When an As dangling bond (backed by two Ga) with added OH near the interface of Al2O3 on As-terminated GaAs(001) (interface 1 (Al2O3 on the upper As-terminated GaAs(001) face), 0.7 Å into the GaAs) is calculated with r2SCAN meta-GGA (remark: one site in one model; the site was built around H, so may be tight; a lower structure may be missing; the passivant doesn't stay bonded at the defect; the defect moves or rebonds away from this site; not checked against measurements), the OH-radical binding energy (bound if >0), q = 0 before and after binding is 4.43 eV, the binding energy (bound if positive) w.r.t. the free OH radical, p-type limit with EF at the VBM of GaAs is 3.69 eV, the binding energy of OH relative to the free radical (positive = bound), Fermi energy at the GaAs gap centre is 4.12 eV and the ΔEb (positive if bound) relative to a free OH radical for EF = E_CBM(GaAs) is 4.04 eV.
When N-on-O substitution near the SiO2/polar GaN interfaces (depth 1.2 Å in a-SiO2 from interface 2 with the N face (000-1) of GaN, site with 2 Si neighbours) is calculated with HISS (remark: one site in one model; includes a wider rearrangement of the stack; not converged with the cell's size; the same calculation in HSE06 missed its lab check), the energy of the +2/+1 transition level relative to the valence-band edge of GaN is 0.72 eV and the energy of the +1/-1 transition level relative to the valence-band edge of GaN is 2.50 eV.
We ran HSE06 hybrid DFT on defect complex of C_O and F near the interface of amorphous Al2O3 on amorphous InGaZnO4 (distance from interface 1 into the amorphous InGaZnO4: 1.2 Å) (remark: one site in one model; includes a wider rearrangement of the stack; an unsure charge correction; its depth differs with its charge; not checked against measurements) and found that its E_bind of F (isolated-atom reference, positive = stable against loss of the atom), EF at the amorphous InGaZnO4 VBM is 2.01 eV, its energy required to remove the F atom to a free atom, with the Fermi level at midgap of amorphous InGaZnO4 is 3.32 eV and its binding energy of F relative to a free F atom (positive if bound), Fermi level at the CBM of amorphous InGaZnO4 is 4.54 eV.
When a defect pair of Ga on the Si site and interstitial K in α-quartz silicon(IV) oxide (space group P3_221) (charge +1, spin 1/2, about C1 symmetry, nucleus: K with 8 O at 2.42 to 3.07 Å, part of the defect, 3.27 Å from the atom with the most spin) is calculated with HSE06 hybrid DFT (remark: HSE06, which gave the structure, may spread the hole too far), the e²qQ/h of ³⁹K is -5.58 MHz, the ηQ is 0.33 and the net spin within the atom's Voronoi cell is -0.001 electrons.
When the reaction Mo(CH3NCH2)(N(CH3)2)* → Mo(N(CH3)2)* + CH3NCH2* on Si-terminated Mo5Si3(110) is calculated with rev-vdW-DF2, the length of the breaking Mo-N bond in the transition state is 2.66 Å, the imaginary frequency of the transition state (magnitude, rigid slab) is 193 cm⁻¹, the total net Bader charge of the adsorbed species in the TS geometry is -0.23 e and the zero-point vibrational energy correction to the forward reaction barrier is -0.02 eV.
When the gas-phase abstraction Hf(N(CH3)2)3Cp + CH3 → Hf(CH3NCH2)(N(CH3)2)2Cp + CH4 is calculated with ωB97M-V//ωB97X-D3(BJ), the Eckart tunneling correction factor for the highest transition state at 100 °C is 3.2, the Eckart tunneling correction factor for the highest transition state at 200 °C is 2, the Eckart tunneling correction factor for the highest transition state at 300 °C is 1.6 and the Eckart tunneling correction factor for the highest transition state at 400 °C is 1.4.
When an O atom (neighbours Ga at 1.84 Å (which has 4 O), Ga at 2.06 Å (5 O), In at 2.38 Å (6 O), In at 2.45 Å (6 O); 2.3 Å from the defect) at an O vacancy with one H 5.5 Å away (charge +1; as H on metal; the missing O was bonded to 1 In and 2 Ga; the metals nearest to the vacant site are Ga at 1.8 Å, Ga at 2.1 Å, In at 2.3 Å, Ga at 2.8 Å and Ga at 3.3 Å) in amorphous In-Ga-Zn oxide (In:Ga:Zn = 2:3:1) is calculated with HSE06 on r2SCAN geometries (remark: such values missed their lab check; a learned potential made the glass), the ¹⁷O quadrupolar coupling constant C_Q is -3.48 MHz and the asymmetry parameter η of the electric field gradient tensor is 0.38.
We ran DD-PBE0 on HSE06 geometries on a defect pair of Sr on the Hf site and Ti on the Hf site in ordered Hf0.5Zr0.5O2 (space group Pc) (polar orthorhombic phase, Hf and Zr in alternate (001) planes, charge -1, spin 1/2, about C1 symmetry, nucleus: Ti with 6 O at 1.77 to 2.22 Å, part of the defect, 3.87 Å from the atom with the most spin) (remark: transition-metal guests' couplings missed their lab check; this charge is never the stable one) and found that its isotropic hyperfine parameter a for ⁴⁷Ti is 0.01 MHz and its A_dip(⁴⁷Ti) (A∥ = A_iso + 2A_dip) is -0.05 MHz.
When SiF3CH3* dissociation to SiF2CH3* and F* on C54-phase TiSi2(131) with mixed Si/Ti termination (indexed with a < b < c) is calculated with harmonic transition-state theory on RPBE//rev-vdW-DF2 (remark: DFT didn't follow the whole path), the decadic logarithm of the forward rate coefficient in s⁻¹ at 200 °C is 6.7, the decadic logarithm of the forward rate coefficient in s⁻¹ at 300 °C is 7.7, the decadic logarithm of the forward rate coefficient in s⁻¹ at 400 °C is 8.4, the log10 of the reverse rate constant in s⁻¹ at 300 °C, per site at unit coverages is 1.1 and the reactive sticking coefficient at 300 °C (log10) is -7.0.
We ran r2SCAN meta-GGA on an O atom (bonded to 2 In and 2 Zn; 2.97 Å from the defect) at interstitial H (charge -1; as H on metal; nearest metals Zn at 1.6 Å, Zn at 1.6 Å, In at 2.9 Å, In at 2.9 Å and In at 3.2 Å) in In-Zn-O in the amorphous phase (In:Zn at. ratio 1:1) (remark: such values missed their lab check; a learned potential made the glass; usually not the lowest form at this charge; includes a lasting rearrangement of the glass) and found that its ¹⁷O quadrupolar coupling constant C_Q is -3.94 MHz and its asymmetry parameter η of the electric field gradient tensor is 0.24.
When an In atom (bonded to 5 O; 3.00 Å from the defect) at interstitial H (charge +1; as a hydroxyl; nearest metals Ga at 2.3 Å, Ga at 2.6 Å, In at 2.7 Å, Ga at 2.8 Å and In at 3.0 Å) in amorphous 1:2:1 indium-gallium-zinc oxide is calculated with LAK on r2SCAN geometries (remark: such values missed their lab check, which had only other elements; a learned potential made the glass), the indium-115 quadrupolar coupling C_Q is 367 MHz.
When a Ga vacancy near the interface between Al2O3 and As-terminated In0.5Ga0.5As(001) (2.4 Å into the In0.5Ga0.5As from interface 2, the lower As-terminated (001) face of In0.5Ga0.5As against Al2O3, at a site bonded to 4 As, Fermi level at the VBM of In0.5Ga0.5As, against α-Ga) is calculated with HISS (remark: one site in one model; the defect moves or rebonds away from this site; not converged with the cell's size; a hybrid's energy for a metal is a doubtful reference; not checked against measurements), the ΔEf, charge state +3 is 1.09 eV, the ΔEf, charge state +2 is 1.84 eV and the ΔEf, charge state -1 is 3.47 eV.
We ran r2SCAN-D4/SMD//B3LYP-D4 on the aqueous reaction Si(NH2)(OH)2-NH2 + H2F3⁻ (Si–N scission, SiN_x cluster model) (3 extra explicit H2O, [etchant] = 1 M, associative pathway) (remark: this method missed its lab check; the change with temperature is unreliable; ωB97M-V's Si-N barriers are far below those from measured etch rates) and found that its common logarithm of the transition-state theory (TST) rate per bond per second in 1 molar etchant at 80 °C is 7.7.
When the reaction W-O + NH3 → W-NH2 + H-O of one molecule with one W-O bond in WO3 in non-crystalline form (at one 1.7 Å bond picked as typical, with the attacked W bonded to 5 O, and the leaving O to 1 W, with the molecule beside it, before it reacts) is calculated with r2SCAN+rVV10 (remark: a learned potential made the glass; its cells are open ones, with large voids), the W–O distance (attacked atom to leaving atom) is 1.70 Å, the W(attacked)–N(molecule) distance is 2.27 Å, the internuclear distance r from the transferred H to the N of the attacking molecule is 1.02 Å and the distance d(O–H) between the leaving and transferred atoms is 2.62 Å.
We ran HSE06-D3(BJ)//r2SCAN+rVV10 on a neutral S atom on As's site in bare (001) face of GaAs with the β-type centered (4×4) reconstruction (surface supercell of 1.28 nm²) (remark: r2SCAN+rVV10 missed its lab check; includes a rearrangement of the surface; may include the trapping of the dopant's carrier) and found that its segregation energy from the eighth atomic layer to the second atomic layer (a fourfold site next to two anions) (negative if favourable) is -0.39 eV and its segregation energy from the eighth atomic layer to the second atomic layer (a threefold site next to one anion) (negative if favourable) is -0.93 eV.
When a defect pair of C on the O site and Ga on the Al site in corundum (aluminum(III) oxide) (charge +1, spin 1/2, about C1 symmetry, nucleus: O with 1 C at 1.52 Å and 3 Al at 1.86 to 2.08 Å, 1.52 Å from the atom with the most spin) is calculated with DD-PBE0 on HSE06 geometries (remark: this charge is never the stable one), the isotropic ¹⁷O hyperfine constant A_iso is -4.96 MHz, the anisotropic ¹⁷O hyperfine coupling constant b (A∥ = a + 2b) is -8.18 MHz, the eQV_zz/h at the ¹⁷O nucleus is -8.82 MHz and the net spin within the atom's Voronoi cell is 0.037 electrons.
When the reaction WOCl4* → WOCl3* + Cl* on Si-terminated tetragonal WSi2(112) precovered with 4.8 CH3 per nm² (1.24 nm² cell) is calculated with r2SCAN+rVV10//rev-vdW-DF2 (remark: the same calculation in rev-vdW-DF2 missed its lab check on clean surfaces' barriers; the surface itself rearranges; the layer rearranges into a higher form than its reference, and a lower one may exist; the clean surface was searched harder than the layer; DFT didn't follow the whole path; it binds differently on the clean surface; the clean surface's value is doubtful), the difference in gas-referenced transition-state energy between the covered and clean surfaces (covered − clean) is 2.71 eV.
When an O atom (neighbours Ga at 1.88 Å (which has 4 O), In at 2.04 Å (4 O), In at 2.19 Å (4 O); 3.09 Å from the defect) at an O vacancy (charge +2; the missing O was bonded to 1 In, 1 Ga and 1 Zn; nearest metals In at 2.4 Å, Zn at 2.5 Å, Ga at 3.0 Å, Ga at 3.4 Å and Zn at 3.8 Å) in InGaZnO4 (amorphous, low density, 4.75 g/cm³) (spectral broadening 1 eV, measured ZnO peak used as the energy calibration standard) is calculated with r2SCAN with half a core hole (remark: not checked against measurements; a learned potential made the glass; includes a lasting rearrangement of the glass), the O K-edge σ_abs at peak 1 of 2 is 1.05 Mb and the O K-edge absorption cross section at the 2nd of 2 peaks is 0.72 Mb.
We ran HSE06 hybrid DFT on vanadium (V, which isn't a vacancy) on Ge's site in rutile GeO2 (space group P42/mnm) (in its lowest form at each charge) (remark: the supercell may bias an open shell's anisotropy; not checked against measurements) and found that its biaxial strain coefficient of the formation energy, (001) plane, tensile strain positive, charge state q = 0 is 1 meV/% and its strain coefficient of the formation energy for uniaxial stress along [100], tension positive, charge state q = 0 is 0 meV/%.
When a C atom (bonded to 3 H and N; one of 8 alike) of intact adsorbed Hf(NMe2)4 on bare InP (110) substrate (at a coverage of 0.68/nm²) is calculated with PBEsol ΔSCF on r2SCAN+rVV10 geometries (remark: not checked against measurements), the C 1s core-level shift (CLS) vs. C bonded to 3 H and N in gas-phase TDMAH, averaged over 8 such atoms is -0.56 eV.
We ran rev-vdW-DF2 on the reaction TiI* → Ti* + I* on Al-terminated Al3Ti(110) precovered with 10.7 C per nm² (1.4 nm² cell) (remark: the layer has a lower arrangement that the search missed; the surface itself rearranges; may include a further rebuilding of the surface) and found that its length of the breaking Ti-I bond in the transition state is 3.92 Å, its imaginary frequency of the transition state (magnitude, rigid slab) is 34 cm⁻¹ and its zero-point vibrational energy correction to the forward reaction barrier is 0.00 eV.
We ran r2SCAN+rVV10 on the etch step CHF3(g) → CF2 (near the surface, with no covalent bond to it) + F (on 1 Ga) + H (on 1 N) (CHF3 breaking its C-F bond) on bare GaN(10-10) (0.99 nm² cell) (remark: other bonds change too; charges from the smooth valence density) and found that its sum of the Bader charges of the atoms from the gas phase at the TS is -0.16 e.
When a defect pair of P on the Si site and a Hf vacancy in zircon-type hafnium(IV) silicate (charge 0, spin 1/2, about C1 symmetry, nucleus: Si with 4 O at 1.61 to 1.70 Å, 1.7 Å from the atom with the most spin) is calculated with PBEsol on HSE06 geometries (remark: this charge is never the stable one), the net spin within the atom's Voronoi cell is -0.005 electrons.
When a Xe atom (no bond to the surface) of reacted XeF2 (split into Xe (with no bond to the surface) and 2 × F (on Hf)) on amorphous HfO2 with a surface fluorine density of 6.7 nm⁻² (at a coverage of 0.84/nm²) is calculated with HSE06 ΔSCF on r2SCAN+rVV10 geometries (remark: not checked against measurements; one small patch, and a learned potential made the glass; the surface is metastable, as it has a lower form; other products may be lower), the Xe 3d5/2 core-level shift with respect to Xe bound to 2 F atoms in gaseous XeF2 is -4.69 eV.